(101) surface of α-cristobalite SiO2 with a single-silanol density of 4.9 nm⁻², N atom (in a molecule with no bond to the surface; bonded to 2 C and Hf; accepting an H bond from O; one of 3 alike) of intact adsorbed HfCp(NMe2)3, adsorption density 0.61 nm⁻² / r2SCAN ΔSCF on r2SCAN+rVV10 geometries (remark: not checked against measurements) / N 1s core-level shift relative to N bonded to 2 C and one Hf in gas-phase CpHf(NMe2)3: 0.91 eV / initial-state N 1s binding-energy shift vs. N bound to 2 C and Hf in gas-phase CpHf(NMe2)3: 1.44 eV / final-state (relaxation) contribution to the N 1s binding-energy shift vs N bound to 2 C and one Hf in gaseous CpHf(NMe2)3: -0.53 eV